Formula & Space group & System & Method & Remark & Result \\
\hline
Ti$_{4}$IrAu & P4/mmm, tetragonal & (110) surface, 6.4 Å thick film & PET-OMAD-S (machine-learned potential) & - & surface energy 1.97 J/m2 \\
Zr$_{4}$SnSe$_{10}$ & - & Sc substituting for Zr (ScZr) (site 1 of 2) in a sheet, with 12.5% scandium & PBEsol & - & density of states within about 0.4 eV of the Fermi level 0.169 states/eV per atom \\
ordered PtS$_{0.25}$SeTe$_{0.75}$ & Pm, monoclinic & neutral missing Pt atom (VPt) (site 3 of 4), 24-atom simulation cell & r²SCAN+rVV10 & - & density of states within about 0.4 eV of the Fermi level 0.306 states/eV per atom \\
GeTiTe$_{3}$ & R$\bar{3}$, rhombohedral & atomically thin sheet, number of layers: 1 & HSE06+D3(BJ) & doubtful & electron affinity 4.66 eV \\
Fe$_{4}$CoNi$_{15}$ & P4/mmm, tetragonal & - & r²SCAN+rVV10 & - & density of states within about 0.4 eV of the Fermi level 0.711 states/eV per atom; spin polarisation near the Fermi level -62.52 %; largest spin moment on one atom 3.185 μB \\
V8Ga4B3C & R3m & - & LDA & - & calculated band gap 0.00 eV \\
NaAg3S2 & Fd-3m & - & evGW@r²SCAN & - & calculated widest gap near the Fermi level 1.806 eV; calculated gap between filled and empty levels 1.806 eV \\
ordered Sn$_{0.5}$Ge$_{0.5}$In$_{2}$Te$_{4}$ & C2/m, monoclinic & atomically thin sheet, number of layers: 1 & r²SCAN+rVV10 & - & formation energy -0.27 eV/atom \\
CaRh$_{2}$GaGe & I4mm, tetragonal & Zn substituting for Ga (ZnGa), 1 out of 5 & N12 & - & density of states within about 0.4 eV of the Fermi level 0.425 states/eV per atom \\
CoCu3Al6 & P3m1 & (11-20) surface, 6.1 Å film & PBEsol & - & work function 4.64 eV \\
Pt$_{6}$CuSb & P4/mmm, tetragonal & Co substituting for Pt (CoPt) (next to 4 Cu and 8 Pt), 1 out of 24 & PBEsol & doubtful & net spin moment of the cell 3.266 μB \\
Sr2Al2O5 & Ima2 & - & HSE06 & - & density 4.586 g/cm³; mean distance to the nearest neighbour 1.977 Å; lattice constant a 14.90 Å; lattice constant b 5.548 Å; lattice constant c 5.417 Å; mean distance from Sr to its 7 nearest neighbours 2.548 Å \\